| formula | space group | system | theory | remark | Seebeck coefficient at 900 K and a carrier concentration of 1e+18 cm⁻³ [uV/K] | Seebeck coefficient at 900 K and a carrier concentration of 1e+19 cm⁻³ [uV/K] | Seebeck coefficient at 900 K and a carrier concentration of 1e+20 cm⁻³ [uV/K] | Seebeck coefficient at 900 K and a carrier concentration of 1e+21 cm⁻³ [uV/K] |
|---|---|---|---|---|---|---|---|---|
| β-MgMoO4 | C2/m | hole transport | r²SCAN with spin–orbit coupling | The holes are so heavy that they may hop rather than move in bands, which the calculation assumes | 870 | 672 | 474 | 279 |